We ran r2SCAN on Ba2UNiO6 in Fm-3m and found that its compression modulus is 126 GPa.